Computed values

1. nickel (Fm-3m), kink in the close-packed type-B ledge, whose riser is a triangular microfacet, on the (111) surface, derived from the unreconstructed high-index (9 11 5) face with one kink every 6.1 Å and 7.1 Å wide terraces: DFT (PBEsol) lowering of the kink energy by relaxation 14 meV, number of missing neighbours per kink (within 2.94 Å, beyond the straight step's) 1